DFT results

Formula & Case & Theory & Remark & Result \\
\hline
TiN(001)/a-HfO$_{2}$/TiN(001) (+5.2 O/nm²) & Ti vacancy (in the electrode's outer plane; nearest its centre are Ti at 1.6 Å, O at 1.7 Å and N at 2.2 Å) in a stack & PBEsol on r²SCAN geometries & atoms' shifts narrowly missed their lab check; one small model of the interface; the stack has a lower, rebuilt form; atoms move off their sites & change in initial-state O 1s binding energy caused by the defect at one atom 3.1 Å from its centre 0.00 eV; initial-state Ti 2p core-level shift (CLS) in binding energy due to the defect for a single atom at 3.2 Å from its centre (lower in value of 2 inequivalent sites there) 0.01 eV; initial-state ΔBE(Ti 2p) due to the defect (single atom, higher ΔBE of 2 site types 3.2 Å from defect center) 0.10 eV; change in initial-state O 1s binding energy caused by the defect at one atom 3.4 Å from its centre 0.01 eV; change in initial-state Hf 4f binding energy caused by the defect at one atom 3.4 Å from its centre 0.01 eV \\
Si(001)/SiO$_{2}$/HfO$_{2}$ stack & O vacancy (charge 0; 2.7 Å into the amorphous SiO2 from the SiO2/HfO2 interface nearest the channel's upper face; nearest its centre are Si at 1.3 Å, Si at 1.4 Å and O at 2.2 Å) in a stack & PBEsol on HSE06 geometries & atoms' shifts narrowly missed their lab check; one small model of the interface & change in initial-state O 1s binding energy caused by the defect at one atom 3.8 Å from its centre 0.01 eV; change in initial-state O 1s binding energy caused by the defect at one atom 3.9 Å from its centre -0.05 eV; change in initial-state Si 2p binding energy caused by the defect at one atom 4.1 Å from its centre 0.03 eV; change in initial-state O 1s binding energy caused by the defect at one atom 4.1 Å from its centre 0.02 eV \\
a-Al$_{2}$O$_{3}$ on a-InGa$_{3}$Zn$_{2}$O$_{8}$ & O vacancy with added 2 H (charge +2; 0.9 Å into the amorphous InGa3Zn2O8 from the interface; nearest its centre are H at 1.0 Å, H at 1.4 Å and O at 2.0 Å) in a stack & PBEsol on HSE06 geometries & atoms' shifts narrowly missed their lab check; one small model of the interface; includes a wider rearrangement of the stack & change in initial-state O 1s binding energy caused by the defect at one atom 2.0 Å from its centre 1.16 eV; change in initial-state Ga 2p binding energy caused by the defect at one atom 2.1 Å from its centre 0.73 eV; change in initial-state O 1s binding energy caused by the defect at one atom 2.4 Å from its centre 0.19 eV; change in initial-state Zn 2p binding energy caused by the defect at one atom 2.4 Å from its centre 1.07 eV; change in initial-state Al 2p binding energy caused by the defect at one atom 2.6 Å from its centre 0.28 eV; change in initial-state O 1s binding energy caused by the defect at one atom 2.8 Å from its centre 0.40 eV \\
amorphous Al$_{2}$O$_{3}$ film on bixbyite-phase In$_{2}$O$_{3}$(001) & interstitial H (charge +1; 4.2 Å into the amorphous Al2O3 from the interface; nearest its centre are H at 0.0 Å, O at 1.0 Å and O at 2.2 Å) in a stack & PBEsol on HSE06 geometries & atoms' shifts narrowly missed their lab check; one small model of the interface; includes a wider rearrangement of the stack & change in initial-state O 1s binding energy caused by the defect at one atom 1.0 Å from its centre 1.82 eV; change in initial-state O 1s binding energy caused by the defect at one atom 2.2 Å from its centre 0.85 eV; change in initial-state Al 2p binding energy caused by the defect at one atom 2.3 Å from its centre 0.35 eV; initial-state Al 2p core-level shift (CLS) in binding energy due to the defect for a single atom at 2.4 Å from its centre (lower in value of 2 inequivalent sites there) -0.40 eV; initial-state ΔBE(Al 2p) due to the defect (single atom, higher ΔBE of 2 site types 2.4 Å from defect center) 0.51 eV; initial-state O 1s core-level shift (CLS) in binding energy due to the defect for a single atom at 2.4 Å from its centre (lower in value of 2 inequivalent sites there) 0.35 eV \\
SiO$_{2}$/Si(001) interface & O dangling bond (backed by one Si) with Cl in place of the O (charge 0; 4.0 Å into the amorphous SiO2 from the interface; nearest its centre are Cl at 0.0 Å, Si at 2.0 Å and O at 2.9 Å) in a stack & PBEsol on HSE06 geometries & atoms' shifts narrowly missed their lab check; one small model of the interface & mean initial-state O 1s core-electron binding energy shift (ΔCEBE) induced by the defect on 2 atoms lying 3.6 Å from its centre 0.10 eV; initial-state Si 2p core-level shift (CLS) in binding energy due to the defect for a single atom at 3.6 Å from its centre (lower in value of 2 inequivalent sites there) -0.12 eV; initial-state ΔBE(Si 2p) due to the defect (avg. of 2 atoms, higher ΔBE of 2 site types 3.6 Å from defect center) -0.03 eV; mean initial-state Si 2p core-electron binding energy shift (ΔCEBE) induced by the defect on 2 atoms lying 3.9 Å from its centre 0.10 eV; change in initial-state O 1s binding energy caused by the defect at one atom 3.9 Å from its centre -0.06 eV \\
a-SiO$_{2}$/a-InGaZnO$_{4}$ stack (model 2) & O vacancy (charge 0; 4.4 Å into the amorphous SiO2 from the interface; nearest its centre are Si at 1.5 Å, Si at 1.5 Å and O at 2.5 Å) in a stack & PBEsol on HSE06 geometries & atoms' shifts narrowly missed their lab check; one small model of the interface & initial-state ΔBE(O 1s) due to the defect (single atom, higher ΔBE of 2 site types 2.7 Å from defect center) 0.04 eV; change in initial-state Si 2p binding energy caused by the defect at one atom 3.1 Å from its centre -0.01 eV; change in initial-state O 1s binding energy caused by the defect at one atom 3.2 Å from its centre 0.05 eV; change in initial-state O 1s binding energy caused by the defect at one atom 3.3 Å from its centre 0.01 eV; change in initial-state O 1s binding energy caused by the defect at one atom 3.4 Å from its centre 0.05 eV; change in initial-state O 1s binding energy caused by the defect at one atom 3.5 Å from its centre -0.01 eV \\
amorphous SiO$_{2}$ with a monoclinic HfO$_{2}$(001) overlayer & O vacancy (charge -1; spin moment 1 μB; 0.5 Å into the monoclinic HfO2 from the interface; nearest its centre are Si at 1.8 Å, Hf at 2.0 Å and Hf at 2.4 Å) in a stack & PBEsol on HSE06 geometries & atoms' shifts narrowly missed their lab check; one small model of the interface & initial-state ΔBE(O 1s) due to the defect (single atom, higher ΔBE of 2 site types 2.8 Å from defect center) -0.33 eV; change in initial-state Si 2p binding energy caused by the defect at one atom 2.9 Å from its centre -0.58 eV; initial-state O 1s core-level shift (CLS) in binding energy due to the defect for a single atom at 2.9 Å from its centre (lower in value of 2 inequivalent sites there) -0.39 eV; initial-state ΔBE(O 1s) due to the defect (single atom, higher ΔBE of 2 site types 2.9 Å from defect center) -0.29 eV; change in initial-state O 1s binding energy caused by the defect at one atom 3.0 Å from its centre -0.21 eV; change in initial-state O 1s binding energy caused by the defect at one atom 3.1 Å from its centre -0.23 eV \\
amorphous Al$_{2}$O$_{3}$ capacitor with Mo(110) electrodes and 6.2 excess O atoms per nm² & Si on Al's site (2.9 Å into the amorphous Al2O3 from the electrode's outer plane; nearest its centre are Si at 0.0 Å, O at 1.6 Å and O at 1.6 Å) in a stack & PBEsol on r²SCAN geometries & atoms' shifts narrowly missed their lab check; one small model of the interface; the stack has a lower, rebuilt form; includes a wider rearrangement of the stack & initial-state O 1s BE shift due to the defect for the atom with the 3rd highest of 3 distinct values 1.6 Å from its center 0.07 eV; defect-induced O 1s XPS binding energy shift in the initial-state approximation for an atom located 1.6 Å from the center of the defect, ranked 2nd of the 3 types there in descending order of value 0.87 eV; initial-state O 1s binding-energy shift caused by the defect (mean over 2 atoms 1.6 Å from the defect's centre, the highest in value of 3 sorts there) 1.60 eV; change in initial-state Al 2p binding energy caused by the defect at one atom 2.7 Å from its centre 0.64 eV; change in initial-state Al 2p binding energy caused by the defect at one atom 3.0 Å from its centre 0.44 eV; initial-state Al 2p core-level shift (CLS) in binding energy due to the defect for a single atom at 3.1 Å from its centre (lower in value of 2 inequivalent sites there) 0.35 eV \\